PBE gives a (110)-oriented niobium metal surface (Im3̄m) (9.4 Å film) a mean distance to the nearest neighbour of 2.766 Å, a distance between the film's outermost nuclei of 6.801 Å and a shortest distance between two atoms of 2.766 Å.